DFT-r2SCAN run on YLuAl2O6 [R-3], on the lattice of YScAl2O6 finished: static dielectric constant = 17.2
DFT-PBEsol run on Zn3WN4 [I-42m] finished: static dielectric constant = 13.4
DFT-PBEsol run on Li3Lu2ScTe6 [P-31m] (remark: doubtful) finished: static dielectric constant = 21.4
DFT-PBEsol run on Au1 Br1 Cs2 [Fm-3m, cubic] finished: static dielectric constant = 8.5